First-principles data

Formula, System, Method, Remark, Reacting Hf-O distance at the transition state [angstrom], Reacting Hf-C distance at the transition state [angstrom], Reacting C-W distance at the transition state [angstrom]
bare (110) face of tungsten, "reaction [C5H7O2]* + HfCp2Me2 → Me* + [C5H7O2]Hf(C5H5)2Me* (HfCp2Me2 = bis(cyclopentadienyl)dimethylhafnium) at a full inhibitor layer of acetylacetone (enol) (bound by Hacac → C5H7O2* + ½ H2; 2.7 per nm²), in-plane cell area 1.48 nm²", r2SCAN+rVV10, an unconfirmed saddle, 2.24, 2.72, 3.04